Simulation summary

Within SevenNet-l3i5 (machine-learned potential), the (110) surface of AuBi (Fm-3m) (10.3 Å film) is found to have a γ_surf of 0.5 J/m2. KHBr2(11-20) surface (P6_3/mmc) (12.8 Å thick layer) was studied in PBEsol, where its γ_surf equals 0.1 J/m2.